DFT results

NiAl(111) grown on GaP(111)B, fit 3 by r2SCAN+rVV10 (remark: this method failed a lab check: work of separation) -> interfacial work of separation 2.78 J m⁻²
SrTiO3(110) grown on cubic LaAlO3(110) by r2SCAN+rVV10 -> interfacial work of separation 3.50 J m⁻², minimum interfacial distance 1.88 Å, dipole potential step across the interface 0.161 eV
film of CaS(100) on BaHfN2(001) by r2SCAN+rVV10 with HSE06 band edges -> valence band offset ΔEv (positive if lower in BaHfN2) -0.701 eV, conduction band offset ΔEc (positive if lower in BaHfN2) 0.553 eV
film of trigonal La2O3(0001) on Sm2O2S(0001) by r2SCAN+rVV10 with HSE06 band edges (remark: 4f levels left out) -> valence band offset ΔEv (positive if lower in Sm2O2S) -1.04 eV, conduction band offset ΔEc (positive if lower in Sm2O2S) 0.298 eV
LiAlGe(110) grown on CuInS2(101) by r2SCAN+rVV10 -> interfacial work of separation 1.30 J m⁻², minimum interfacial distance 2.32 Å, dipole potential step across the interface -0.942 eV
MgAs4(100) grown on Ge2Sb2Te5(0001) by r2SCAN+rVV10 -> interfacial work of separation 0.240 J m⁻², minimum interfacial distance 2.92 Å, dipole potential step across the interface 0.169 eV
film of B6O(01-12) on Cr2O3(01-12) by r2SCAN+rVV10 with HSE06 band edges -> valence band offset ΔEv (positive if lower in Cr2O3) 2.24 eV, conduction band offset ΔEc (positive if lower in Cr2O3) 0.503 eV
film of Cu(111) on Zr3N4(100) by r2SCAN+rVV10 with HSE06 band edges (remark: this method failed a lab check: a barrier's change between two metals on one substrate) -> electron barrier height 0.157 eV, hole barrier height 1.80 eV
SrN2O6(110) grown on Ge(110), fit 2 by r2SCAN+rVV10 -> interfacial work of separation 0.561 J m⁻², minimum interfacial distance 1.72 Å, dipole potential step across the interface -0.251 eV
MnPd(001) grown on SrRuO3(010) by r2SCAN+rVV10 -> interfacial work of separation 4.04 J m⁻², minimum interfacial distance 1.85 Å, work function difference (MnPd minus SrRuO3) -0.259 eV
PtSn2(110) grown on tetragonal HfO2(100) by r2SCAN+rVV10 -> minimum interfacial distance 2.24 Å, dipole potential step across the interface 0.836 eV
Ir1 Rh2 (Cmcm, no. 63) by r²SCAN -> net magnetization 0.00 μ_B/atom
TiC(100) grown on 6H SiC(10-10) by r2SCAN+rVV10 -> minimum interfacial distance 1.48 Å, dipole potential step across the interface -0.387 eV
Tm on top of Cd2SeTe(001) by r²SCAN -> interfacial energy γ -2.28 J m⁻²
C2/m In2Ge2O7(110) on C2/c LaNbO4(22-1) by r2SCAN+rVV10 with HSE06 band edges -> valence band offset ΔEv (positive if lower in LaNbO4) -0.961 eV, conduction band offset ΔEc (positive if lower in LaNbO4) -2.34 eV
rhombohedral CuAlO2(11-20) grown on MoSe2(0001), fit 2 by r2SCAN+rVV10 -> interfacial work of separation 0.475 J m⁻², minimum interfacial distance 2.81 Å, dipole potential step across the interface 0.119 eV
film of ZnGeO3(0001) on hexagonal MoS2(0001) by r2SCAN+rVV10 with HSE06 band edges -> valence band offset ΔEv (positive if lower in MoS2) -1.16 eV, conduction band offset ΔEc (positive if lower in MoS2) 1.86 eV
Ti3Zr–amorphous HfO2 interface by r²SCAN (remark: a learned potential made the glass) -> Φm,vac (separated metal slab) 3.56 eV, unrelaxed W_sep 3.86 J m⁻²
monolayer MoSi2N4 stacked on monolayer Cu2WS4 by r2SCAN+rVV10 with HSE06 band edges -> conduction band offset ΔEc (positive if lower in Cu2WS4) 0.309 eV
Sr4As2O(101) grown on TiO2(100) (P4_2/mnm), fit 2 by r2SCAN+rVV10 -> interfacial work of separation 1.07 J m⁻², minimum interfacial distance 2.38 Å, dipole potential step across the interface -2.70 eV
PbZrO3(001) grown on AlGaAs2(100) [zincblende (110)] by r2SCAN+rVV10 -> interfacial work of separation 1.25 J m⁻², minimum interfacial distance 1.78 Å, dipole potential step across the interface -2.16 eV
interface of AlGaN (37.5% Al) with In0.25Al0.4375Ga0.3125N (substrate: GaN(10−10)) by HSE06+SOC (remark: this method failed a lab check: barrier for holes) -> valence band offset ΔEv (positive if lower in In0.25Al0.4375Ga0.3125N) -0.316 eV
CdS/Hg0.625Zn0.1875Mg0.1875S on InP(110) by HSE06+SOC -> conduction band offset ΔEc (positive if lower in CdS) -0.510 eV, valence band offset ΔEv (positive if lower in Hg0.625Zn0.1875Mg0.1875S) -0.300 eV, calculated band gap Eg of CdS 2.09 eV, calculated band gap Eg of Hg0.625Zn0.1875Mg0.1875S 1.28 eV
TaSi2(10-10) grown on SiO2(001) (I-42d) by r2SCAN+rVV10 -> minimum interfacial distance 1.87 Å
GaN channel with an amorphous Nb0.6Si0.4O2.3 dielectric by r2SCAN with hybrid band edges (remark: a learned potential made the glass; this method failed a lab check: barrier for electrons) -> conduction band offset (CBO, Nb0.6Si0.4O2.3 relative to GaN) 1.08 eV
Li2Se(110) grown on ScNiSb(110) by r2SCAN+rVV10 -> interfacial work of separation 1.26 J m⁻², minimum interfacial distance 2.60 Å, dipole potential step across the interface -1.45 eV
Fd-3m CoCr2O4(100) on P4/nmm TmOI(001) by r2SCAN+rVV10 with HSE06 band edges (remark: 4f levels left out) -> valence band offset ΔEv (positive if lower in TmOI) -0.0206 eV, conduction band offset ΔEc (positive if lower in TmOI) -0.180 eV
Ge1 In2 Se1 (I-42d, no. 122) by r2SCAN+rVV10 -> crystal density 5.42 g cm⁻³, ΔE vs. competing phases 15 meV per atom, cohesive energy Ec 3.33 eV per atom
Be on top of InGaP2(110) by r2SCAN with HSE06 band edges (remark: this method failed a lab check: a barrier's change between two contacts on one III–V crystal; this method failed a lab check: a barrier's change between two nitrides or other such compounds on Si or Ge) -> electron barrier height 0.604 eV, hole barrier height 1.13 eV
monolayer Mo0.5W0.5S2 stacked on monolayer WS2 by r2SCAN+rVV10 with HSE06 band edges -> conduction band offset ΔEc (positive if lower in WS2) -0.221 eV
film of AlGaAs2(100) [zincblende (110)] on Na3AgO2(110), fit 2 by r2SCAN+rVV10 with HSE06 band edges -> valence band offset ΔEv (positive if lower in Na3AgO2) 0.302 eV, conduction band offset ΔEc (positive if lower in Na3AgO2) -0.243 eV
C2/m Sb2AsS2(20-1) on P-3m1 BaMg2As2(0001) by r2SCAN+rVV10 -> interfacial work of separation 0.598 J m⁻², minimum interfacial distance 2.53 Å, dipole potential step across the interface 0.463 eV